Calculated properties

r2SCAN+rVV10 run on C₄H₄N₄Cl₂ (P2₁/c, no. 14) finished: stiffness coefficient c46 = -0.6 GPa